{"compound": "Hf2Te3(10-10) slab", "space_group": "No. 148", "system": "7.9 Å thin film", "method": "PET-OMAD-S (machine-learned potential)", "surface energy [J m⁻²]": 0.69}
{"compound": "Li2NiIn(1 1 0) slab", "space_group": "No. 216", "system": "6.5 Å thin film", "method": "r²SCAN", "calculated bandgap [eV]": 0.00}
{"compound": "Nb2MoZn(1 1 0) slab", "space_group": "No. 123", "system": "6.9 Å thin film", "method": "HSE06", "work function φ [eV]": 4.67}
{"compound": "Y3CuGeSe7", "space_group": "P63", "system": "Mn substituting for Cu, 1 in 4", "method": "LDA", "remark": "doubtful: the moment doesn't fit the electron count, so bands are partly filled on this k-mesh", "calculated widest band gap in the vicinity of the Fermi level [eV]": 0.752, "calculated energy gap between occupied and unoccupied states [eV]": 0.000}
{"compound": "PtZn4Ag4", "space_group": "No. 8", "method": "r²SCAN", "calculated density [g cm⁻³]": 10.51, "average nearest-neighbor distance ⟨d_NN⟩ [Å]": 2.620, "a-axis length [Å]": 10.25, "length of lattice vector b [Å]": 4.252, "c [Å]": 8.192, "β (conventional cell) [degrees]": 128.2}
{"compound": "La3Pt3Ge", "space_group": "No. 2", "method": "HSE06", "remark": "doubtful: it includes the strain energy of another functional's geometry", "ΔH_f [eV per atom]": -1.19}
{"compound": "Mo2Si3C5", "space_group": "Imm2", "system": "(010) surface, 7.6 Å film", "method": "PBEsol+DMFT", "calculated bandgap [eV]": 0.00}
{"compound": "Sr2BeP2", "space_group": "No. 36", "method": "PET-OMAD-S (machine-learned potential)", "lowest q = 0 optical phonon frequency ν_opt (minus sign if imaginary) [cm^-1]": 79.81}
{"compound": "Rh3Zn2Al", "space_group": "Cmmm", "method": "r²SCAN", "ΔH_f [eV per atom]": -0.72}
{"compound": "CaY2Pd", "space_group": "No. 123", "system": "neutral V(Ca), relative to the pure elements, supercell of 32 atoms", "method": "PBEsol", "ΔE_f [eV]": 1.03}
{"compound": "ZrTaRu", "system": "slab cut parallel to the (110) plane, around 11 angstroms thick, outermost ruthenium swapped out for iron", "method": "LDA", "calculated bandgap [eV]": 0.00}
{"compound": "Ag12InAl3", "space_group": "No. 123", "system": "neutral V(Ag) (site 4 of 5), 32 atoms per supercell", "method": "r²SCAN", "mean outward relaxation of the nearest neighbours around the defect [Å]": -0.036, "largest displacement of a host atom [Å]": 0.139}
{"compound": "Ru5Pt3Al8", "space_group": "Pm-3m", "method": "LDA", "remark": "doubtful", "D(E) averaged from about 0.4 eV below to about 0.4 eV above E_F [states/eV per atom]": 0.257}
{"compound": "Mo2W2Pd7Pt", "space_group": "No. 25", "method": "PET-OMat-S (machine-learned potential)", "average volume per atom [Å³/atom]": 15.2}
{"compound": "La2Sc2Ge2N(1 0 0) slab", "space_group": "No. 139", "system": "8.7 Å thin film", "method": "HSE06", "remark": "doubtful: it includes the strain energy of another functional's geometry", "surface energy [J m⁻²]": 1.37}
{"compound": "Y6PSe3S2", "space_group": "C2/m", "system": "(010) surface, 17.7 Å film", "method": "HISS", "remark": "doubtful: it includes the strain energy of another functional's geometry", "surface energy [J m⁻²]": 1.02}
{"compound": "LaRu2Ga2B", "space_group": "No. 123", "method": "HISS", "D(E) averaged from about 0.4 eV below to about 0.4 eV above E_F [states/eV per atom]": 0.225}
{"compound": "CuZnAs(1 1 0) slab", "space_group": "No. 216", "system": "8.1 Å thin film", "method": "PBEsol", "surface energy [J m⁻²]": 0.85}
{"compound": "KAg3Te2(1 1 0) slab", "space_group": "No. 12", "system": "13.0 Å thin film", "method": "PBEsol+D3(BJ)", "electron affinity χ [eV]": 3.31}
{"compound": "Pd5Ni2", "space_group": "I4/mmm", "method": "SevenNet-0 (machine-learned potential)", "K_0 [GPa]": 178}
{"compound": "corundum-type In2O3(11-20) slab", "space_group": "No. 167", "system": "8.3 Å thin film", "method": "r2SCAN+rVV10", "electron affinity χ [eV]": 5.73, "experiment": "In2O3 (Ia-3): electron affinity = 4.5 eV"}
{"compound": "PbSnSeTe", "space_group": "No. 166", "system": "P(Te) (next to 6 Sn), 1 of 8 replaced", "method": "PET-OMAD-S (machine-learned potential)", "substitution energy E_sub [eV]": 0.90}
{"compound": "La2Cu2O5", "space_group": "Pbam", "system": "(010) surface, 5.2 Å film", "method": "LDA", "calculated bandgap [eV]": 0.00}
{"compound": "Ca2Pt7GaP3", "space_group": "No. 119", "system": "neutral V(Pt) (site 3 of 4), 26 atoms per supercell", "method": "r2SCAN+D3(BJ)-ATM+SOC", "D(E) averaged from about 0.4 eV below to about 0.4 eV above E_F [states/eV per atom]": 0.339}
{"compound": "Ti8MnCu3", "space_group": "P4/mmm", "system": "Ni substituting for Cu (site 1 of 2), 1 in 12", "method": "PBEsol", "D(E) averaged from about 0.4 eV below to about 0.4 eV above E_F [states/eV per atom]": 1.002}
{"compound": "IrRh2Pt(10-10) slab", "space_group": "No. 166", "system": "7.8 Å thin film", "method": "PBEsol", "surface energy [J m⁻²]": 2.75}
{"compound": "CaMgIn", "space_group": "P31m", "system": "neutral Mg-on-Ca antisite, 27-atom cell, from the pure elements", "method": "r²SCAN", "ΔE_f [eV]": 0.98}
{"compound": "MgAl2Se4", "system": "Cd substituting for Al in a sheet, 1 in 8", "method": "r²SCAN", "remark": "doubtful: the moment doesn't fit the electron count, so bands are partly filled on this k-mesh", "total magnetic moment per cell [μ_B]": 0.778, "largest local spin magnetic moment μ_spin [μ_B]": 0.172}
{"compound": "Au3Sb2", "space_group": "No. 166", "system": "Pb(Sb), 1 of 14 replaced", "method": "r2SCAN+SOC", "remark": "doubtful: it includes the strain energy of another functional's geometry", "substitution energy E_sub [eV]": 0.00}
{"compound": "Mn3TeO8", "space_group": "No. 3", "system": "neutral O(i), 24 atoms per supercell", "method": "r²SCAN", "D(E) averaged from about 0.4 eV below to about 0.4 eV above E_F [states/eV per atom]": 0.185, "spin polarization near E_F [%]": 99.78, "total magnetic moment per cell [μ_B]": 22, "largest local spin magnetic moment μ_spin [μ_B]": 3.396}
{"compound": "Sr4YTe5", "space_group": "No. 87", "method": "PET-OMAD-S (machine-learned potential)", "K_0 [GPa]": 38}
{"compound": "Li2Sr2AsP", "space_group": "No. 26", "method": "PET-OMAD-S (machine-learned potential)", "ΔH_f [eV per atom]": -1.02}